Computed values

rhombohedral V₃Sn₂ (No. 166) was studied in r²SCAN, where its magnetic moment equals 0.00 μB/atom.

cubic TiMnFe₄ (No. 216) was studied in r²SCAN, where its magnetic moment equals 1.89 μB/atom.

tetragonal Pb₉TiO₁₁ (No. 75) was studied in r2SCAN+rVV10, where its magnetic moment equals 0.00 μB/atom.

triclinic ZrNb₂O₅ (No. 2) was studied in r²SCAN, where its magnetic moment equals 0.00 μB/atom.

Within r²SCAN, Fe3Ni2Si3 (P63/mcm) is found to have a magnetic moment of 0.00 μB/atom.

Within r²SCAN, triclinic Y₂Mg₄C₃Se (No. 2) is found to have a magnetic moment of 0.00 μB/atom.

Within r2SCAN+U, NiFe2SiO6 (C2/m) is found to have a magnetic moment of 0.00 μB/atom.

trigonal AgSbTe₂ (No. 164) was studied in r2SCAN+rVV10, where its magnetic moment equals 0.00 μB/atom.